Simulation summary

formula & symmetry & case & theory & shortest Se–Si bond length, q = +1 [Å] & Se dopant offset from the lattice site at q = +1 [Å] & shortest Se–Si bond length, q = -1 [Å] & Se dopant offset from the lattice site at q = -1 [Å] & shortest Se–Si bond length, q = -3 [Å] & Se dopant offset from the lattice site at q = -3 [Å] \\
\hline
Si$_2$ON$_2$ & Cmc2$_1$, no. 36 & selenium incorporated on the nitrogen sublattice & DFT (r2SCAN) & 2.20 & 0.93 & 2.17 & 2.21 & 2.44 & 2.22 \\